Simulation summary

We ran r2SCAN on intermetallic ZrPtNi3Pd [R3m] (remark: doubtful: the cell and its end members may not have kept one structure) and found that its energy of mixing from ZrPtNi4 and ZrPtPd4 in the F-43m structure is 19.10 meV/atom.